First-principles data

tetragonal RbKSc2As2O (space group I4mm) / PBEsol / lowest optical phonon at the zone centre (negative if imaginary) 80.48 cm⁻¹
hexagonal Ti3Nb3Ge2Si (space group P-62m) / PBEsol / lowest optical phonon at the zone centre (negative if imaginary) 133.2 cm⁻¹
monoclinic La8Al2Ge (space group C2/m) / PET-OMAD-S (machine-learned potential) / lowest optical phonon at the zone centre (negative if imaginary) 23.83 cm⁻¹
ScVFe2 (space group P4/mmm) / PET-OMat-S (machine-learned potential) / lowest optical phonon at the zone centre (negative if imaginary) 130.3 cm⁻¹
rhombohedral MgSc4PtCu2 (space group R-3m) / PBEsol / lowest optical phonon at the zone centre (negative if imaginary) 50.32 cm⁻¹
rhombohedral CdInPSe (space group R3m) / MACE-MPA-0 (machine-learned potential) / lowest optical phonon at the zone centre (negative if imaginary) 40.64 cm⁻¹
Pt4AuSn (space group P21/m) / PBEsol / lowest optical phonon at the zone centre (negative if imaginary) 46.07 cm⁻¹
rhombohedral Mn3Sb2 (space group R-3m) / SevenNet-l3i5 (machine-learned potential) / lowest optical phonon at the zone centre (negative if imaginary) 92.40 cm⁻¹